According to PBEsol, Mg3Sb2P4 [P-43m] has a DOS within ~0.2 eV of EF of 0.232 states/eV per atom. According to PBE+U, AgV2TiF11 [C2/m] has a total magnetic moment per atom of 0.00 μB per atom. According to PBEsol, Ge1 Si11 [Cm, monoclinic] ((001) biaxial strain, ε = -1.6%) has a cell volume per atom of 19.9 Å³/atom. According to LDA, AgInO (silver indium oxide) [P4/mmm, tetragonal] (at 2.5 GPa) has a mean Fermi speed of 5.013 10⁵ m/s. At the PBEsol level, SnGeInSb3Te8 [Pm] shows a ΔEf of -0.07 eV per atom. According to SCAN, L10 iron palladium [P4/mmm, tetragonal] (in the ferromagnetic phase) (remark: doubtful: it includes the strain energy of another functional's geometry) has a ΔEf of -0.20 eV per atom. According to PBEsol, Al4 S3 Se1 [Pm, monoclinic] has an ε(0) of 9.2. At the PBEsol level, a nanosheet of Cd1 S1 Se1 Sn1 (remark: without LO-TO splitting) shows a highest phonon wavenumber at q = 0 (without LO–TO splitting) of 270 cm-1.